| Compound | Symmetry | Method | Interband contribution to ε2 at 0.5 eV | Interband contribution to ε2 at 0.75 eV | Interband contribution to ε2 at 1 eV | Interband contribution to ε2 at 1.25 eV | Interband contribution to ε2 at 1.5 eV | Interband contribution to ε2 at 2 eV |
|---|---|---|---|---|---|---|---|---|
| Y6C2O2N | C2/m | r²SCAN | 14 | 13 | 7.9 | 6.0 | 5.5 | 6.5 |